Calculated properties

Q: What does r2SCAN meta-GGA give for AgAu4Ga2 (C2/m)?
A: The per-atom electron population of the occupied Ga(4p) states is 2.4 and the centroid of the occupied Ga 4p PDOS (E$_{F}$ = 0) is -4.11 eV.

Task: estimate the r2SCAN meta-GGA result for MgTiNb (No. 129).
Answer: bare plasma frequency ω$_{pl}$ 3.74 eV, v$_{F}$,rms 3.52 ×10⁵ m/s, resistivity–mean free path product (ρλ) 12.9 ×10⁻¹⁶ Ω m², lowest free-carrier plasma energy 3.39 eV, largest principal value of ω$_{p}$ 3.90 eV and resistivity–mean free path product along the best axis 11.9 ×10⁻¹⁶ Ω m²

Q: What does r2SCAN shifted to the HSE06 gap give for BaSrCaMgSi$_{2}$O$_{8}$ (No. 156)?
A: The ordinary refractive index at 589 nm is 1.75 and the index of refraction for c-polarized light (589 nm) is 1.79.

Q: What does r2SCAN+rVV10 give for C$_{10}$H$_{20}$N$_{2}$O$_{6}$ (No. 14)?
A: The per-atom electron population of the occupied C(2p) states is 2.6, the band center ε_2p − E$_{VBM}$ of occupied C states is -5.62 eV, the per-atom electron population of the occupied H(1s) states is 0.7, the band center ε_1s − E$_{VBM}$ of occupied H states is -5.77 eV, the per-atom electron population of the occupied O(2p) states is 4.7 and the band center ε_2p − E$_{VBM}$ of occupied O states is -3.22 eV.

Q: What does r2SCAN meta-GGA give for MgPd$_{3}$Ga$_{2}$ (No. 123)?
A: The incompressibility is 129 GPa.

Task: estimate the r2SCAN+rVV10 result for Tl3GeTe3 (P-1).
Answer: per-atom electron population of the occupied Te(5s) states 1.7, band center ε_5s − E$_{VBM}$ of occupied Te states -10.64 eV, per-atom electron population of the occupied Te(5p) states 4.2 and band center ε_5p − E$_{VBM}$ of occupied Te states -2.05 eV

Task: estimate the r2SCAN meta-GGA result for V$_{3}$Cr$_{2}$Ni (No. 123).
Answer: DOS at the Fermi level 0.70 per eV per atom

Task: estimate the r2SCAN meta-GGA result for CaAuIn$_{4}$ (No. 63).
Answer: per-atom electron population of the occupied Au(5d) states 9.6, centroid of the occupied Au 5d PDOS (E$_{F}$ = 0) -5.48 eV, per-atom electron population of the occupied In(5s) states 1.2, centroid of the occupied In 5s PDOS (E$_{F}$ = 0) -5.57 eV, per-atom electron population of the occupied In(5p) states 2.2 and centroid of the occupied In 5p PDOS (E$_{F}$ = 0) -3.31 eV